First-principles data

r2SCAN with HSE06 band edges gives an O vacancy defect in Mg3Nb2O8 (magnesium niobium oxide) [Cmce, No. 64] (8f site at (0, 0.24, 0.23)) (remark: further charges may be stable) a ZPL energy for hole capture by the +1 charge state of 4.22 eV, a lattice relaxation energy for hole capture by the +1 charge state of 0.94 eV, a mean phonon energy E_ph for capture of a hole by the +1 charge state of 76 meV, a HR factor S, lower limit (h⁺ capture, charge state +1) of 12.3, a classical barrier for nonradiative hole capture in charge state +1 of 2.85 eV and an emission peak energy for radiative hole capture in charge state +1 of 3.28 eV. HSE06 gives an In3SbS6(100) slab [P2_1/m, No. 11] (terminated by In over 2 S, from the bulk band edges) an ionization potential of 7.31 eV. r2SCAN predicts that the (0001) surface of Y10RhAl3 [P63/mmc] (ending in half a plane of Y over 3 Y) has a change in distance of the outermost Y atoms from the slab midplane on relaxation of -0.21 Å. r2SCAN+rVV10 gives a bismuth pentafluoride(210) slab [I4/m, No. 87] (terminated by 2 F (out of BiF5) over BiF3 (out of BiF5) and BiF5) a mean tensile surface stress (τ_11 + τ_22)/2 of 0.0 N/m. r2SCAN predicts that diffusion of interstitial Sn in hafnium oxide (monoclinic, +4 charge state) (remark: this method missed its lab check) has a migration energy within the (-1 0 2) plane of 2.44 eV. r2SCAN with HSE06 band edges gives N on S's site in Mg2HgCdS4 [I-42m] (remark: further charges may be stable) a number of singly occupied orbitals in the +3 charge state of 0.00, a number of singly occupied orbitals in the +2 charge state of 1, a number of singly occupied orbitals in the +1 charge state of 0.00 and a number of singly occupied orbitals in the -1 charge state of 0.00. r2SCAN with HSE06 band edges gives O vacancy in ScGeSbO6 [P42nm] (site 4c at 0.21 0.21 0.83) (remark: further charges may be stable) a (1+/2+) thermodynamic transition level above the valence band edge of 1.99 eV, a (1+/2+) thermodynamic transition level below the conduction band edge of 1.80 eV, a (0/1+) thermodynamic transition level above the valence band edge of 2.04 eV and a donor ionization energy (0/1+) of 1.75 eV. HSE06 predicts that BiAsO3 [P2_1/c, No. 14] has a calculated E_g (monolayer) of 4.80 eV. r2SCAN with HSE06 band edges predicts that C at the O position in La2MoO6 (lanthanum molybdenum oxide) [I4_1/acd, No. 142] (32g (0.17, 0.08, 0.84)) has a number of singly occupied orbitals in the +4 charge state of 0.00, a number of singly occupied orbitals in the +3 charge state of 1, a number of singly occupied orbitals in the +2 charge state of 0.00, a number of singly occupied orbitals in the +1 charge state of 1 and a number of singly occupied orbitals in the 0 charge state of 0.00. HSE06 predicts that a random alloy of Ba0.7Ca1.3CuO3 [Immm] has a calculated band gap E_g of 2.98 eV. r2SCAN gives the (010) face of BiCuW2O8 (bismuth copper tungsten oxide) [P-1, No. 2] (terminated by half a layer of BiCu over O) an unoccupied surface-state position below the conduction band edge of 0.14 eV and a mean tensile surface stress (τ_11 + τ_22)/2 of -0.5 N/m. r2SCAN with HSE06 band edges predicts that N on O's site in Sr2ZnWO6 [P21/c] (site 4e at 0.27 0.72 0.03) (remark: The perfect crystal gains by a distortion that a defect or a carrier set off in another calculation, so it is probably unstable at 0 K, and these numbers are for the undistorted form) has a luminescence band width at room temperature for capture of an electron by the defect with charge 0 of 0.75 eV. r2SCAN with HSE06 band edges predicts that a Bi vacancy defect in Bi2BaB4O10 [P2_1/c, No. 14] (Wyckoff position 4e at (0.27, 0.65, 0.63)) has a (1+/2+) thermodynamic transition level above the valence band edge of 0.68 eV, a (1+/2+) thermodynamic transition level below the conduction band edge of 4.02 eV, a (3-/2-) thermodynamic transition level above the valence band edge of 2.38 eV and a (3-/2-) thermodynamic transition level below the conduction band edge of 2.32 eV. r2SCAN gives a neutral F vacancy defect in Al2CuSi2O7F2 [Pnma, No. 62] (under fluorine-rich conditions) an E_f (unrelaxed) of 6.41 eV. r2SCAN predicts that an electron trapped by its own lattice distortion in zinc blende boron phosphide (remark: no self-trapped carrier was found) has a polaron self-trapping energy of 0.00 eV. r2SCAN with HSE06 band edges gives Li at the Mg position in monoclinic barium magnesium disilicate (remark: further charges may be stable) a luminescence band width at room temperature for capture of an electron by the defect with charge 0 of 0.80 eV. r2SCAN predicts that the (10-1) surface of Zr2TiPd4As4 [Pm] (ending in half a plane of As over Pd, Pd, As and Pd) has a workfunction of 4.76 eV. r2SCAN with HSE06 band edges gives a Ga vacancy defect in Ga4AsP3 [P-43m, No. 215] (remark: further charges may be stable) a ZPL energy for hole capture by the -3 charge state of 1.07 eV, a lattice relaxation energy for hole capture by the -3 charge state of 0.17 eV, a mean phonon energy E_ph for capture of a hole by the -3 charge state of 23 meV, a HR factor S, lower limit (h⁺ capture, charge state -3) of 7.3, a classical barrier for nonradiative hole capture in charge state -3 of 1.20 eV and an emission peak energy for radiative hole capture in charge state -3 of 0.90 eV. r2SCAN+rVV10 predicts that SrSb2 [P21/m] has a formation energy from the elements of -0.82 eV/atom. HSE06 predicts that Ca at the Al position adjacent to Cu at an interstitial site in alpha-alumina [R-3c, No. 167] (remark: the host may rearrange around Ca_Al–Cu_i(-2)) has a (2-/0) thermodynamic transition level above the valence band edge of 7.40 eV and a (2-/0) thermodynamic transition level below the conduction band edge of 0.71 eV. r2SCAN+rVV10 with HSE06 band edges gives a native N interstitial in h-boron nitride [P6_3/mmc, No. 194] (at the defect's most favorable μ limit) a defect formation energy E^f for a mid-gap Fermi level of 5.47 eV. r2SCAN with HSE06 band edges predicts that a native O interstitial in potassium beryllium phosphate [Pna2_1, No. 33] (at the defect's most favorable μ limit) has a defect formation energy E^f for a mid-gap Fermi level of 3.21 eV. r2SCAN predicts that the (100) surface of ullmannite-type PdSbS [P213] (ending in SbS over Pd) has a surface energy of 0.49 J/m^2. r2SCAN gives an intermetallic Pt2PdAl(001) slab [Fmmm, No. 69] (terminated by half a layer of PtPd over PtAl) a change in distance of the outermost Pt atoms from the slab midplane on relaxation of -0.37 Å and a change in distance of the outermost Pd atoms from the slab midplane on relaxation of -0.23 Å.